First-principles data

ordered FrMg₀.₅Zn₀.₅I₃ (P-3m1) by AM05 => calculated E_gap 2.15 eV
ordered Hf₂Nb₂Al₀.₅In₀.₅ (Cmmm) by PET-OMat-S (machine-learned potential) => atomic volume 19.9 Å3/atom
KBr₂ (C2/m) by DFT (PBEsol) => heat of formation -1.30 eV atom⁻¹
MgPtPdGa (Pmmm) by HSE12s+SOC => calculated E_gap 0.00 eV
HfMoS₃Te (P3m1) by rVV10 => c44 7.43 GPa, Voigt-Reuss-Hill Poisson ratio ν_VRH 0.363
ScCdAu₄ (F-43m) by hybrid DFT (HSE06) => calculated E_gap 0.00 eV
BeCdSSe (Pmc2₁) by DFT (PBEsol) (remark: without LO-TO splitting) => top zone-centre optical mode 574 cm-1
ordered Bi₂S₁.₅Se₀.₅Te (R3m) by HSE06+D3(BJ) => CBM effective mass 0.98 mₑ
CrB (Cmcm) by hybrid DFT (HSE06) => N(E) within ~0.2 eV of EF 0.414 states/eV per atom, average Fermi velocity 4.893 10⁵ m/s
CoPt2Pd2 (I4mm) by rev-vdW-DF2 => N(E) within ~0.2 eV of EF 1.324 states/eV per atom, spin polarization P close to the Fermi level -22.22 %, maximum spin magnetic moment on a single atom 1.949 Bohr magnetons
Cs2RbAlCl6 (Fm-3m) by hybrid DFT (HSE06) => calculated E_gap 6.07 eV
K₂CdThTe₄ (P2/m) by DFT (PBEsol) (remark: doubtful) => mean clamped-ion dielectric constant 7.513, n_avg (long-wavelength limit, mean over directions) 2.741